Simulation summary

Compound; Symmetry; Case; Method; Remark; Log10 of the vacancies per host atom needed to trap half of the P (100 °C); Log10 of the vacancies per host atom needed to trap half of the P (400 °C); Log10 of the vacancies per host atom needed to trap half of the P (800 °C)
cobalt monosilicide; P213; one P atom captured by the Co monovacancy; r2SCAN+rVV10 on rescaled r2SCAN geometries; not checked against measurements; -47.2; -26.1; -16.4